Compound	Space group	System	Theory	Remark	Result
AlCpI adsorbed on Al-terminated Al3Ta(110)	-	-	r2SCAN+rVV10//rev-vdW-DF2	the same calculation in rev-vdW-DF2 missed its lab check	formation energy relative to Al(s), CH4(g), HI(g) and H2(g) 3.99 eV
gas-phase dissociative ionization e⁻ + Ta(iPr)Cl4 → TaCl4 + iPr⁺ + 2 e⁻	-	-	B2GP-PLYP-D3(BJ)//ωB97X-D3(BJ)	not checked against measurements	thermodynamic threshold energy at 0 K 9.56 eV
InGaZnO4 (amorphous)	-	O atom (neighbours Ga at 1.87 Å (which has 3 O), Ga at 1.91 Å (4 O), In at 2.21 Å (5 O); 1.79 Å from the defect) at an O vacancy holding one H (charge 0; as H on metal; the missing O was bonded to 3 In and 1 Ga; nearest metals Ga at 1.7 Å, In at 2.0 Å, In at 2.3 Å, In at 2.5 Å and Ga at 3.4 Å)	r2SCAN meta-GGA	a learned potential made the glass; this form is never the stable one in HSE06	site-projected s spin magnetisation (PAW sphere) 0.008 electrons; p-orbital spin population in the atom's PAW sphere 0.043 electrons
the reaction CH3C(O)NC* → CH2C(O)NC* + H* on Ni(111)	-	-	RPBE//rev-vdW-DF2	-	transition-state energy relative to the adsorbed reactant 1.87 eV
the gas-phase dissociative ionization e⁻ + Cu(O2CH) → Cu⁺ + O2CH + 2 e⁻	-	-	r2SCAN-D4//ωB97X-D3(BJ)	not checked against measurements	thermodynamic threshold energy at 0 K 11.59 eV
electron-impact ion-pair formation from gas-phase GeCl3(OSiH3) yielding GeCl3⁻ and rearranged SiH3O⁺	-	-	ωB97M-V//ωB97X-D3(BJ)	not checked against measurements	thermodynamic threshold energy at 0 K 6.54 eV
a 4-atom Au cluster on monolayer h-BN	-	lowest form found, unreacted with the surface	rev-vdW-DF2	the same calculation in r2SCAN+rVV10 missed its lab check	binding energy per atom relative to isolated adatoms (positive = bound) 1.50 eV; energy required to detach a single atom from the cluster onto the bare surface as an isolated adatom 2.46 eV; E/atom above the bulk metal 1.49 eV; cluster binding energy per atom with respect to atoms in vacuum (> 0 if bound) 1.88 eV; energy required to break up into separate 2- and 2-atom clusters on the surface 0.92 eV
Mo(110) at a terrace loading of 3.6 F/nm²	-	etch step *MoF4 + *F → MoF5(g) (the Mo is an adatom, and takes F from the terrace), 1.12 nm² surface cell	transition-state theory on RPBE//r2SCAN+rVV10	not checked against measurements; a higher saddle may lie on the way; the products lie above the transition state	log10 of the rate constant for crossing the barrier (in s⁻¹) at 25 °C -0.3; log10 of the rate constant for crossing the barrier (in s⁻¹) at 250 °C 5.2; log10 of the rate constant for crossing the barrier (in s⁻¹) at 600 °C 8.1
bare CoSi2(111), ending in a Si-Co-Si trilayer	-	surface Co atom (bonded to 7 Si, and to Ti of the adsorbate; 0.4 Å below the adsorbate-free surface's top heavy atom) beside intact adsorbed TiCl4, coverage 0.91 per nm²	r2SCAN on r2SCAN+rVV10 geometries	at best metastable, as a reacted form is lower	initial-state Bader charge of Co (no core hole) -1.19 e; Bader charge on core-ionised Co, counting the hole's positive charge -0.91 e
boron-doped wurtzite GaN (16.7% of cation sites)	-	(0001) layer biaxially strained by +1%, one Ga40B8N48 quasirandom cell, no configurational averaging	r2SCAN+rVV10	-	cell volume normalized per cation site 20.80 Å^3; c/a axial ratio 1.611; mean u parameter 0.3789; average in-plane stress (positive = tensile, negative = compressive) 4.3 GPa
cyclo[C(CHC)CHCHCHCHCH]* + * → cyclo[C(CHC)CHCCHCHCH]* + H* over Ru(10-11)	-	-	optB88-vdW//rev-vdW-DF2	the same calculation in rev-vdW-DF2 missed its lab check	transition-state energy relative to the adsorbed reactant 0.96 eV
an extra Li atom in amorphous WO3	-	charge +1, mean over cells' lowest sites	r2SCAN meta-GGA	this method missed its lab check; a learned potential made the glass	distance from Li to its nearest neighbor 1.91 Å
SiO2(101) (α-cristobalite, single SiOH: 4.9 nm⁻²)	-	C atom (in C6H21HfN3O4Ta; bonded to 3 H and N; one of 6 alike) of the adsorbed product of the step Ta-O-H* + Hf(NMe2)4 → Ta-O-Hf(NMe2)3* + HNMe2 (earlier: TaCl5 binds at O-H and loses Cl as HCl, then H2O replaces the grafted group's Cl with OH, releasing HCl (four times)), surface coverage 0.61 nm⁻²	r2SCAN ΔSCF on r2SCAN+rVV10 geometries	its lab check passed, but had no case like this; the product may have lower forms	E_B(C 1s) (adsorbate-free surface E_vac = 0, calibrated to one experimental line) 290.61 eV
non-crystalline SiCN hydrogenated to 39 at.% H (cell formula Si36N22C28H54)	-	reaction Si-H + H2O → Si-OH + H2 of one molecule with one Si-H bond, at one 1.48 Å bond picked for a low product, with the attacked Si bonded to 2 H, 1 N and 1 C, and the leaving H to 1 Si	PBE0-D3(BJ) on r2SCAN+rVV10 geometries	barely checked against measurements; the glass is a bond-switching model; probably about 0.2 eV too low, to judge by coupled cluster on molecules	transition state energy E_TS (referenced to the free gas and pristine glass) 1.36 eV; E_a (from the molecule's lowest state next to the bond) 1.72 eV
MoP	P-6m2	Co migration by the vacancy mechanism, on P's site, paired with a vacancy of P	r2SCAN meta-GGA	not checked against measurements; an upper bound; activation energies built on it missed their lab check	activation energy for migration within the (001) plane 1.85 eV; upper bound on the 3D migration barrier 3.14 eV; peak energy of the highest impurity–vacancy exchange step, measured from the most strongly bound impurity–vacancy pair 0.63 eV
monoclinic HfO2	P21/c	interstitial Co, charge +1, spin 1, about Ci symmetry, nucleus: Co with 4 O at 2.00 to 2.04 Å and 2 Hf at 2.48 Å, part of the defect and with the most spin	r2SCAN on HSE06 geometries	transition-metal guests' couplings missed their lab check; the orbital term is left out, and may be large; in a test radical the isotropic part was over 25% off the all-electron value	one-third of the trace of the ⁵⁹Co hyperfine tensor -62.3 MHz; b(⁵⁹Co) (defined by A_∥ = a + 2b) 39.0 MHz
OH adsorbed on amorphous Si2N2O with 1.7 NH2, 3.4 OH and 3.4 NH per nm²	-	associative (non-dissociative) adsorption at 0.85 nm⁻²	rev-vdW-DF2//r2SCAN+rVV10	not checked against measurements; one small patch, and a learned potential made the glass; the surface is metastable, as it has a lower form; a bond of the surface opens	adsorbate binding energy E_b (more negative = stronger binding) -2.46 eV
bare, unpassivated (001) surface of the C54 polymorph of TiSi2	-	C atom (in C4F3; bonded to F and 2 C) of reacted hexafluorobutadiene (split into C4F3 (on Si and Ti) and 3 × F (on Ti)), surface coverage 0.64 nm⁻²	r2SCAN ΔSCF on r2SCAN+rVV10 geometries	not checked against measurements; the thin slab distorts; the surface is metastable, as it has a lower form; other products may be lower	core-level C 1s binding-energy shift (relative to C bonded to 2 C and F in gaseous C4F6, after adding the adsorbate-free surface's work function) -4.28 eV; initial-state part of the C 1s shift (relative to C bonded to 2 C and F in gaseous C4F6, after adding the adsorbate-free surface's work function) -0.72 eV; final-state (screening) part of the C 1s shift (relative to C bonded to 2 C and F in gaseous C4F6, after adding the adsorbate-free surface's work function) -3.56 eV
Ir	Fm-3m	He trapped at a vacancy, He next to 12 Ir	r2SCAN meta-GGA	rough, from a coarse k-mesh	relaxation volume -2.6 Å^3
the aqueous equilibrium [TaO(OH)3(H2O)2] + NH3 ⇌ [TaO(NH3)(OH)3(H2O)] + H2O	-	-	ωB97M-V/SMD//B3LYP-D4 with 12 explicit outer waters plus a DLPNO-CCSD(T) correction found without them	not checked against measurements, and ωB97M-V/SMD's mean absolute error on binding constants is 1.8 log units	log_10 K (25 °C) 3.3
pre-reaction complex for the gas-phase abstraction reaction MoF6 + SiCl3 → MoF5 + SiCl3F	-	multiplicity = 2	PW6B95-D3(BJ)//ωB97X-D3(BJ)	not checked against measurements	298 K enthalpy referenced to the isolated reactants -9.0 kJ/mol
fluorinated rutile GeO2(110), with 5.6 terminal F and 5.6 bridging F per nm²	-	etch step *GeF2 + HF(g) → *GeF2-F + H (on 1 O) (HF splitting its H-F bond), at a site with one Ge that starts bonded to O at 1.84, O at 1.84, O at 1.86, O at 1.86, F at 1.92 and F at 1.92 Å, 1.07 nm² cell	RPBE//r2SCAN+rVV10	not checked against measurements; sensitive to the slab's thickness	E_ads of the reactant (negative if bound) -0.01 eV
bare monoclinic ZrO2(-111)	-	C atom (bonded to 3 H and N, and to Zr of the surface) of intact adsorbed HfCp(NMe2)3, coverage 0.75 per nm²	r2SCAN ΔSCF on r2SCAN+rVV10 geometries	its lab check passed, but had no case like this	E_B(C 1s) (adsorbate-free surface E_vac = 0, calibrated to one experimental line) 290.72 eV
Si(111) terminated with one H per outermost Si atom	-	etch step (*Si)SiHF2 → *SiF + SiHF(g) (SiHF leaving), 1.15 nm² surface cell	HSE06-D3(BJ)//r2SCAN+rVV10	r2SCAN+rVV10 missed its lab check on barriers; the products lie above the transition state; the saddle covers only part of the step; the saddle may be that of another motion	E_act 2.51 eV; overall barrier height with desorption, max(E_j − E_i) for state j after state i 2.98 eV
gaseous ZnEt(SiMe3)	-	name: ethyl(trimethylsilyl)zinc	ωB97X-D3(BJ)	-	distance between the central Zn atom and a coordinating C atom 1.969 Å; R_Zn–Si 2.375 Å; C–Zn–Si interatomic angle 179 degrees
the reaction cyclo[CH2CH2CH2CH2CH]* → cyclo[CH2CH2CH2CHCH]* + H* on Si-terminated PtSi(011) (axes b < a < c)	-	-	rev-vdW-DF2	-	C-H bond length in the transition state (breaking bond) 1.93 Å; ν_imag of the transition state (magnitude, slab frozen) 517 cm⁻¹; total net Bader charge of the adsorbed species in the TS geometry -0.72 e; zero-point energy contribution to the forward activation barrier -0.18 eV
a-Ta2O5 with an OH site density of 4.7 sites/nm²	-	reaction O-H* + Mo(NMe2)4 → O-Mo(NMe2)3* + HNMe2 (with further changes of bonds; Mo(NMe2)4 = tetrakis(dimethylamido)molybdenum), 1.27 nm² supercell	r2SCAN+rVV10	this method missed its lab check on barriers; a spin crossing wasn't calculated; one patch of a glass that a learned potential made; the path was followed in a higher electronic state; the slab has a lower form	reaction barrier from the adsorbed state 1.03 eV; ΔE‡ relative to the separated reactants -0.80 eV
a-Al2O3 with an OH site density of 7.2 sites/nm²	-	bis(cyclopentadienyl)dihydridomolybdenum adsorbed on a full inhibitor layer of acetic acid (bound by AcOH + OH* → C2H3O2* + H2O; 5.4 per nm²), 1.11 nm² supercell	ωB97M-V//r2SCAN+rVV10	not checked against measurements; one patch of a glass that a learned potential made; the reference layer relaxed to a lower form; the slab has a lower form	non-dissociative adsorption energy (negative if bound) -0.74 eV
ordered In0.125Al0.875N	#8	interstitial Si (Si_i), ordered alloy	r2SCAN with HSE06 band edges	a lower state may be missing; not converged with the cell's size; an unsure finite-size correction; the host's gap may be too narrow	trap level E_t − E_v (+2/0) 3.39 eV; trap depth E_c − E_t (+2/0) 1.14 eV
rhombohedral lithium metaniobate	#161	interstitial H (H_i)	r2SCAN meta-GGA	-	nearest-neighbour distance d_NN of H (neighbour: O), charge 0 0.99 Å
a-InGaO (In:Ga = 1:5)	-	O atom (bonded to 2 In and 2 Ga; 3.72 Å from the defect) at an O vacancy holding two H (charge +2; as one H on metal and a hydroxyl; the missing O was bonded to 1 In and 3 Ga; nearest metals Ga at 1.9 Å, Ga at 2.2 Å, Ga at 2.3 Å, In at 2.5 Å and Ga at 3.6 Å)	HSE06 on r2SCAN geometries	such values missed their lab check; a learned potential made the glass	nuclear quadrupole coupling constant C_Q of ¹⁷O 2.31 MHz
a 2-atom Pd cluster on bare WC(0001), ending in W	-	lowest form found, unreacted with the surface	DFT (PBEsol)	the same calculation in r2SCAN+rVV10 missed its lab check	binding energy per atom relative to isolated adatoms (positive = bound) 0.04 eV; energy required to detach a single atom from the cluster onto the bare surface as an isolated adatom 0.09 eV; E/atom above the bulk metal -0.50 eV; cluster binding energy per atom with respect to atoms in vacuum (> 0 if bound) 4.95 eV